DFT results

The (100) surface of beta-Ga2O3 [C2/m] (18.2 Å film) was studied in DFT (PBE), where its VBM depth below vacuum equals 7.0 eV.
A two-dimensional crystal of trigonal Ga<sub>2</sub>SeS [P3m1, No. 156] (4-layer stack) was studied in PBE+D3(BJ) (remark: doubtful), where its VBM depth below vacuum equals 5.9 eV.